DFT results

Task: estimate the Boltzmann equation in r2SCAN result for SrZn2N2 (space group P-3m1) (temperature: 300, grain: 1).
Answer: mean κ_lat at room temperature obtained by solving the phonon Boltzmann equation with r2SCAN force constants 8.59 W/m·K, lowest principal lattice thermal conductivity at room temperature from the phonon Boltzmann equation with r2SCAN force constants 8.43 W/m·K, ratio of κ_L in the most conductive direction to that in the least conductive at room temperature (Boltzmann transport, r²SCAN) 1.06, mean relative phonon linewidth at room temperature (BTE, r2SCAN) 3.22 %, off-diagonal share of the lattice thermal conductivity at room temperature from r2SCAN Boltzmann transport 2.77 % and average lattice thermal conductivity at room temperature for a grain size of 1 nm (BTE, r2SCAN) 1.06 W/m·K

Task: estimate the Boltzmann equation in r2SCAN result for AgMg2InS4 (space group Pmn21) (temperature: 300).
Answer: mean κ_lat at room temperature obtained by solving the phonon Boltzmann equation with r2SCAN force constants 2.47 W/m·K, lowest principal lattice thermal conductivity at room temperature from the phonon Boltzmann equation with r2SCAN force constants 2.01 W/m·K, ratio of κ_L in the most conductive direction to that in the least conductive at room temperature (Boltzmann transport, r²SCAN) 1.47, r2SCAN average phonon linewidth-to-frequency ratio at room temperature 2.2 % and r2SCAN coherence fraction κ_C/(κ_P + κ_C) at room temperature 5.78 %

Q: What does Boltzmann equation in r2SCAN give for MgCdSeS (space group Pna21) (temperature: 300)?
A: The mean κ_lat at room temperature obtained by solving the phonon Boltzmann equation with r2SCAN force constants is 5.24 W/m·K, the lowest principal lattice thermal conductivity at room temperature from the phonon Boltzmann equation with r2SCAN force constants is 5.04 W/m·K, the ratio of κ_L in the most conductive direction to that in the least conductive at room temperature (Boltzmann transport, r²SCAN) is 1.11, the mean relative phonon linewidth at room temperature (BTE, r2SCAN) is 1.32 % and the off-diagonal share of the lattice thermal conductivity at room temperature from r2SCAN Boltzmann transport is 1.77 %.

Task: estimate the Boltzmann equation in r2SCAN result for AgZnGaS3 (space group I-42d) (temperature: 300, grain: 20).
Answer: mean κ_lat at room temperature obtained by solving the phonon Boltzmann equation with r2SCAN force constants 2.09 W/m·K, lowest principal lattice thermal conductivity at room temperature from the phonon Boltzmann equation with r2SCAN force constants 2.06 W/m·K, ratio of κ_L in the most conductive direction to that in the least conductive at room temperature (Boltzmann transport, r²SCAN) 1.04, mean relative phonon linewidth at room temperature (BTE, r2SCAN) 2.08 %, off-diagonal share of the lattice thermal conductivity at room temperature from r2SCAN Boltzmann transport 9.76 % and average lattice thermal conductivity at room temperature for a grain size of 20 nm (r2SCAN) 0.9 W/m·K

Q: What does Boltzmann equation in r2SCAN give for HgCd2Te3 (space group Cmc21) (temperature: 300)?
A: The mean κ_lat at room temperature obtained by solving the phonon Boltzmann equation with r2SCAN force constants is 0.98 W/m·K, the lowest principal lattice thermal conductivity at room temperature from the phonon Boltzmann equation with r2SCAN force constants is 0.89 W/m·K, the ratio of κ_L in the most conductive direction to that in the least conductive at room temperature (Boltzmann transport, r²SCAN) is 1.25, the mean relative phonon linewidth at room temperature (BTE, r2SCAN) is 5.63 % and the off-diagonal share of the lattice thermal conductivity at room temperature from r2SCAN Boltzmann transport is 10.65 %.

Task: estimate the Boltzmann equation in r2SCAN result for LaZnSbO (space group P4/nmm) (temperature: 300).
Answer: mean κ_lat at room temperature obtained by solving the phonon Boltzmann equation with r2SCAN force constants 3.64 W/m·K, lowest principal lattice thermal conductivity at room temperature from the phonon Boltzmann equation with r2SCAN force constants 1.41 W/m·K, ratio of κ_L in the most conductive direction to that in the least conductive at room temperature (Boltzmann transport, r²SCAN) 3.36, r2SCAN average phonon linewidth-to-frequency ratio at room temperature 2.5 % and off-diagonal share of the lattice thermal conductivity at room temperature from r2SCAN Boltzmann transport 3.44 %

Q: What does Boltzmann equation in r2SCAN give for Cd2FeSbO6 (space group P21/c) (temperature: 300) (remark: without scattering by spins)?
A: The mean κ_lat at room temperature obtained by solving the phonon Boltzmann equation with r2SCAN force constants is 3.89 W/m·K, the lattice thermal conductivity along the least conductive direction at room temperature (r2SCAN) is 3.74 W/m·K and the ratio of κ_L in the most conductive direction to that in the least conductive at room temperature (Boltzmann transport, r²SCAN) is 1.09.

Q: What does Boltzmann equation in r2SCAN give for Zn8TeSe7 (space group F-43m)?
A: The mean κ_lat at room temperature obtained by solving the phonon Boltzmann equation with r2SCAN force constants is 13.54 W/m·K, the lowest principal lattice thermal conductivity at room temperature from the phonon Boltzmann equation with r2SCAN force constants is 13.54 W/m·K, the ratio of κ_L in the most conductive direction to that in the least conductive at room temperature (Boltzmann transport, r²SCAN) is 1.00 and the mean relative phonon linewidth at room temperature (BTE, r2SCAN) is 0.97 %.

Task: estimate the Boltzmann equation in r2SCAN+rVV10 result for MgBe2Te3 (space group Cmc21) (temperature: 300).
Answer: mean κ_lat at room temperature obtained by solving the phonon Boltzmann equation with r2SCAN force constants 16.99 W/m·K, lowest principal lattice thermal conductivity at room temperature from the phonon Boltzmann equation with r2SCAN force constants 15.38 W/m·K, ratio of κ_L in the most conductive direction to that in the least conductive at room temperature (Boltzmann transport, r²SCAN) 1.20, mean relative phonon linewidth at room temperature (BTE, r2SCAN) 0.51 % and off-diagonal share of the lattice thermal conductivity at room temperature from r2SCAN Boltzmann transport 0.45 %

Q: What does Boltzmann equation in r2SCAN give for Mg3TeSe2 (space group C2/c) (temperature: 300, grain: 20)?
A: The mean κ_lat at room temperature obtained by solving the phonon Boltzmann equation with r2SCAN force constants is 1.81 W/m·K, the lowest principal lattice thermal conductivity at room temperature from the phonon Boltzmann equation with r2SCAN force constants is 1.68 W/m·K, the ratio of κ_L in the most conductive direction to that in the least conductive at room temperature (Boltzmann transport, r²SCAN) is 1.17, the mean relative phonon linewidth at room temperature (BTE, r2SCAN) is 6.48 %, the off-diagonal share of the lattice thermal conductivity at room temperature from r2SCAN Boltzmann transport is 20.61 % and the average lattice thermal conductivity at room temperature for a grain size of 20 nm (r2SCAN) is 1.07 W/m·K.

Q: What does Boltzmann equation in r2SCAN give for Sc2OSe2 (space group P21/c) (temperature: 300)?
A: The mean κ_lat at room temperature obtained by solving the phonon Boltzmann equation with r2SCAN force constants is 3.35 W/m·K, the lowest principal lattice thermal conductivity at room temperature from the phonon Boltzmann equation with r2SCAN force constants is 3.05 W/m·K, the ratio of κ_L in the most conductive direction to that in the least conductive at room temperature (Boltzmann transport, r²SCAN) is 1.20, the r2SCAN average phonon linewidth-to-frequency ratio at room temperature is 1.8 % and the r2SCAN coherence fraction κ_C/(κ_P + κ_C) at room temperature is 9.24 %.

Q: What does Boltzmann equation in r2SCAN+rVV10 give for Bi2CdO2Se2 (space group P-4m2) (temperature: 300)?
A: The mean κ_lat at room temperature obtained by solving the phonon Boltzmann equation with r2SCAN force constants is 1.70 W/m·K, the lowest principal lattice thermal conductivity at room temperature from the phonon Boltzmann equation with r2SCAN force constants is 0.62 W/m·K, the ratio of κ_L in the most conductive direction to that in the least conductive at room temperature (Boltzmann transport, r²SCAN) is 3.63, the mean relative phonon linewidth at room temperature (BTE, r2SCAN) is 4.55 % and the off-diagonal share of the lattice thermal conductivity at room temperature from r2SCAN Boltzmann transport is 10.07 %.

Q: What does Boltzmann equation in r2SCAN+rVV10 give for CuGaTeS (space group I212121) (temperature: 300)?
A: The mean κ_lat at room temperature obtained by solving the phonon Boltzmann equation with r2SCAN force constants is 5.92 W/m·K, the lowest principal lattice thermal conductivity at room temperature from the phonon Boltzmann equation with r2SCAN force constants is 5.46 W/m·K, the ratio of κ_L in the most conductive direction to that in the least conductive at room temperature (Boltzmann transport, r²SCAN) is 1.20, the mean relative phonon linewidth at room temperature (BTE, r2SCAN) is 2.40 % and the off-diagonal share of the lattice thermal conductivity at room temperature from r2SCAN Boltzmann transport is 2.00 %.

Task: estimate the Boltzmann equation in r2SCAN result for TlDy3Te2 (space group C2/m) (temperature: 300) (remark: without scattering by electrons; metallic, and in good metals electrons carry most of the heat; the lattice part leaves out scattering by electrons, so may be too high).
Answer: mean κ_lat at room temperature obtained by solving the phonon Boltzmann equation with r2SCAN force constants 6.72 W/m·K, lattice thermal conductivity along the least conductive direction at room temperature (r2SCAN) 5.73 W/m·K and ratio of κ_L in the most conductive direction to that in the least conductive at room temperature (Boltzmann transport, r²SCAN) 1.42

Q: What does Boltzmann equation in r2SCAN+rVV10 give for Zn3BeS4 (space group I-42m) (temperature: 300)?
A: The mean κ_lat at room temperature obtained by solving the phonon Boltzmann equation with r2SCAN force constants is 19.47 W/m·K, the lowest principal lattice thermal conductivity at room temperature from the phonon Boltzmann equation with r2SCAN force constants is 19.30 W/m·K, the ratio of κ_L in the most conductive direction to that in the least conductive at room temperature (Boltzmann transport, r²SCAN) is 1.03 and the mean relative phonon linewidth at room temperature (dispersion-corrected r2SCAN) is 0.7 %.

Task: estimate the Boltzmann equation in r2SCAN result for ZnGeAsP (space group Cc) (temperature: 300).
Answer: mean κ_lat at room temperature obtained by solving the phonon Boltzmann equation with r2SCAN force constants 21.91 W/m·K, lowest principal lattice thermal conductivity at room temperature from the phonon Boltzmann equation with r2SCAN force constants 20.92 W/m·K, ratio of κ_L in the most conductive direction to that in the least conductive at room temperature (Boltzmann transport, r²SCAN) 1.14, mean relative phonon linewidth at room temperature (BTE, r2SCAN) 0.71 % and off-diagonal share of the lattice thermal conductivity at room temperature from r2SCAN Boltzmann transport 0.37 %

Task: estimate the Boltzmann equation in r2SCAN result for ordered Ba0.8Sr0.2O (space group R-3m) (temperature: 300).
Answer: mean κ_lat at room temperature obtained by solving the phonon Boltzmann equation with r2SCAN force constants 2.56 W/m·K, lattice thermal conductivity along the least conductive direction at room temperature (r2SCAN) 2.48 W/m·K, lattice thermal conductivity anisotropy κ_max/κ_min at room temperature (r2SCAN) 1.04, r2SCAN average phonon linewidth-to-frequency ratio at room temperature 7.5 % and off-diagonal share of the lattice thermal conductivity at room temperature from r2SCAN Boltzmann transport 16.46 %

Task: estimate the Boltzmann equation in r2SCAN result for γ-trizinc diphosphate (temperature: 300).
Answer: mean κ_lat at room temperature obtained by solving the phonon Boltzmann equation with r2SCAN force constants 1.38 W/m·K, lattice thermal conductivity along the least conductive direction at room temperature (r2SCAN) 0.99 W/m·K, ratio of κ_L in the most conductive direction to that in the least conductive at room temperature (Boltzmann transport, r²SCAN) 1.75, mean relative phonon linewidth at room temperature (BTE, r2SCAN) 5.12 % and off-diagonal share of the lattice thermal conductivity at room temperature from r2SCAN Boltzmann transport 31.58 %

Q: What does Boltzmann equation in r2SCAN give for Ba2InO3Cl (space group P4/nmm) (temperature: 300)?
A: The mean κ_lat at room temperature obtained by solving the phonon Boltzmann equation with r2SCAN force constants is 2.15 W/m·K, the lowest principal lattice thermal conductivity at room temperature from the phonon Boltzmann equation with r2SCAN force constants is 0.93 W/m·K, the ratio of κ_L in the most conductive direction to that in the least conductive at room temperature (Boltzmann transport, r²SCAN) is 2.95, the mean relative phonon linewidth at room temperature (BTE, r2SCAN) is 4.99 % and the off-diagonal share of the lattice thermal conductivity at room temperature from r2SCAN Boltzmann transport is 12.51 %.

Task: estimate the Boltzmann equation in r2SCAN result for Ag2MgMnO4 (space group P2/c) (temperature: 300) (remark: without scattering by spins).
Answer: mean κ_lat at room temperature obtained by solving the phonon Boltzmann equation with r2SCAN force constants 20.30 W/m·K, lattice thermal conductivity along the least conductive direction at room temperature (r2SCAN) 13.54 W/m·K and lattice thermal conductivity anisotropy κ_max/κ_min at room temperature (r2SCAN) 2.18

Task: estimate the Boltzmann equation in r2SCAN+rVV10 result for Ag2HgSnTe4 (space group I-4) (temperature: 300) (remark: without scattering by electrons).
Answer: mean κ_lat at room temperature obtained by solving the phonon Boltzmann equation with r2SCAN force constants 0.59 W/m·K, smallest principal value of the lattice thermal conductivity tensor at room temperature from r²SCAN with van der Waals interactions 0.53 W/m·K and ratio of the largest to the smallest principal lattice thermal conductivity at room temperature in r2SCAN with van der Waals interactions 1.17

Q: What does Boltzmann equation in r2SCAN+rVV10 give for Ca5Ga2As6 (space group Pbam) (temperature: 300, grain: 30)?
A: The mean κ_lat at room temperature obtained by solving the phonon Boltzmann equation with r2SCAN force constants is 2.86 W/m·K, the lowest principal lattice thermal conductivity at room temperature from the phonon Boltzmann equation with r2SCAN force constants is 2.19 W/m·K, the ratio of κ_L in the most conductive direction to that in the least conductive at room temperature (Boltzmann transport, r²SCAN) is 1.88, the mean relative phonon linewidth at room temperature (BTE, r2SCAN) is 1.43 %, the off-diagonal share of the lattice thermal conductivity at room temperature from r2SCAN Boltzmann transport is 10.03 % and the average lattice thermal conductivity at room temperature for a grain size of 30 nm (BTE, r2SCAN) is 1.64 W/m·K.

Q: What does Boltzmann equation in r2SCAN give for ZnTiNb2O8 (space group P2) (temperature: 300)?
A: The mean κ_lat at room temperature obtained by solving the phonon Boltzmann equation with r2SCAN force constants is 4.01 W/m·K, the lattice thermal conductivity along the least conductive direction at room temperature (r2SCAN) is 2.53 W/m·K, the ratio of κ_L in the most conductive direction to that in the least conductive at room temperature (Boltzmann transport, r²SCAN) is 1.96, the mean relative phonon linewidth at room temperature (BTE, r2SCAN) is 3.26 % and the off-diagonal share of the lattice thermal conductivity at room temperature from r2SCAN Boltzmann transport is 15.19 %.

Q: What does Boltzmann equation in r2SCAN give for Ti4Al2CO (space group Pmma) (temperature: 300, grain: 20) (remark: without scattering by electrons; metallic, and in good metals electrons carry most of the heat; the lattice part leaves out scattering by electrons, so may be too high)?
A: The mean κ_lat at room temperature obtained by solving the phonon Boltzmann equation with r2SCAN force constants is 20.49 W/m·K, the lowest principal lattice thermal conductivity at room temperature from the phonon Boltzmann equation with r2SCAN force constants is 17.01 W/m·K, the ratio of κ_L in the most conductive direction to that in the least conductive at room temperature (Boltzmann transport, r²SCAN) is 1.53 and the average lattice thermal conductivity at room temperature for a grain size of 20 nm (r2SCAN) is 7.25 W/m·K.

Task: estimate the Boltzmann equation in r2SCAN+rVV10 result for BaSn3S4 (space group P21/c) (temperature: 300).
Answer: mean κ_lat at room temperature obtained by solving the phonon Boltzmann equation with r2SCAN force constants 0.58 W/m·K, lowest principal lattice thermal conductivity at room temperature from the phonon Boltzmann equation with r2SCAN force constants 0.46 W/m·K, ratio of κ_L in the most conductive direction to that in the least conductive at room temperature (Boltzmann transport, r²SCAN) 1.61, mean relative phonon linewidth at room temperature (BTE, r2SCAN) 6.19 % and off-diagonal share of the lattice thermal conductivity at room temperature from r2SCAN Boltzmann transport 37.52 %

Q: What does Boltzmann equation in r2SCAN give for ordered Mg0.75Zn0.25Te (space group I-42m) (temperature: 300)?
A: The mean κ_lat at room temperature obtained by solving the phonon Boltzmann equation with r2SCAN force constants is 12.06 W/m·K, the lattice thermal conductivity along the least conductive direction at room temperature (r2SCAN) is 11.9 W/m·K, the ratio of κ_L in the most conductive direction to that in the least conductive at room temperature (Boltzmann transport, r²SCAN) is 1.02, the mean relative phonon linewidth at room temperature (BTE, r2SCAN) is 0.90 % and the off-diagonal share of the lattice thermal conductivity at room temperature from r2SCAN Boltzmann transport is 0.73 %.

Q: What does Boltzmann equation in r2SCAN give for Mn2FeTaO6 (space group R3) (temperature: 300) (remark: without scattering by spins)?
A: The mean κ_lat at room temperature obtained by solving the phonon Boltzmann equation with r2SCAN force constants is 5.32 W/m·K, the lowest principal lattice thermal conductivity at room temperature from the phonon Boltzmann equation with r2SCAN force constants is 4.78 W/m·K and the ratio of κ_L in the most conductive direction to that in the least conductive at room temperature (Boltzmann transport, r²SCAN) is 1.17.

Task: estimate the Boltzmann equation in r2SCAN result for ZnAl2GeN4 (space group Pmn21) (temperature: 300).
Answer: mean κ_lat at room temperature obtained by solving the phonon Boltzmann equation with r2SCAN force constants 71.44 W/m·K, lowest principal lattice thermal conductivity at room temperature from the phonon Boltzmann equation with r2SCAN force constants 63.25 W/m·K, ratio of κ_L in the most conductive direction to that in the least conductive at room temperature (Boltzmann transport, r²SCAN) 1.20, r2SCAN average phonon linewidth-to-frequency ratio at room temperature 0.4 % and off-diagonal share of the lattice thermal conductivity at room temperature from r2SCAN Boltzmann transport 0.00 %

Task: estimate the Boltzmann equation in r2SCAN result for AgCd2AlTe4 (space group I-4) (temperature: 300).
Answer: mean κ_lat at room temperature obtained by solving the phonon Boltzmann equation with r2SCAN force constants 2.20 W/m·K, lattice thermal conductivity along the least conductive direction at room temperature (r2SCAN) 2.01 W/m·K, ratio of κ_L in the most conductive direction to that in the least conductive at room temperature (Boltzmann transport, r²SCAN) 1.14, mean relative phonon linewidth at room temperature (BTE, r2SCAN) 2.34 % and off-diagonal share of the lattice thermal conductivity at room temperature from r2SCAN Boltzmann transport 3.58 %

Q: What does Boltzmann equation in r2SCAN give for Ca3SnSe4 (space group R-3m) (temperature: 300)?
A: The mean κ_lat at room temperature obtained by solving the phonon Boltzmann equation with r2SCAN force constants is 1.59 W/m·K, the lowest principal lattice thermal conductivity at room temperature from the phonon Boltzmann equation with r2SCAN force constants is 1.35 W/m·K, the ratio of κ_L in the most conductive direction to that in the least conductive at room temperature (Boltzmann transport, r²SCAN) is 1.27, the mean relative phonon linewidth at room temperature (BTE, r2SCAN) is 4.75 % and the off-diagonal share of the lattice thermal conductivity at room temperature from r2SCAN Boltzmann transport is 18.52 %.

Task: estimate the Boltzmann equation in r2SCAN+rVV10 result for ZnBe3Te4 (space group I-42m) (temperature: 300).
Answer: mean κ_lat at room temperature obtained by solving the phonon Boltzmann equation with r2SCAN force constants 23.01 W/m·K, lowest principal lattice thermal conductivity at room temperature from the phonon Boltzmann equation with r2SCAN force constants 21.30 W/m·K, ratio of κ_L in the most conductive direction to that in the least conductive at room temperature (Boltzmann transport, r²SCAN) 1.12, mean relative phonon linewidth at room temperature (BTE, r2SCAN) 0.43 % and off-diagonal share of the lattice thermal conductivity at room temperature from r2SCAN Boltzmann transport 0.32 %

Q: What does Boltzmann equation in r2SCAN give for brannerite-type magnesium metavanadate (space group C2/m) (temperature: 300)?
A: The mean κ_lat at room temperature obtained by solving the phonon Boltzmann equation with r2SCAN force constants is 5.18 W/m·K, the lattice thermal conductivity along the least conductive direction at room temperature (r2SCAN) is 3.51 W/m·K, the lattice thermal conductivity anisotropy κ_max/κ_min at room temperature (r2SCAN) is 2, the r2SCAN average phonon linewidth-to-frequency ratio at room temperature is 3.3 % and the off-diagonal share of the lattice thermal conductivity at room temperature from r2SCAN Boltzmann transport is 10.00 %.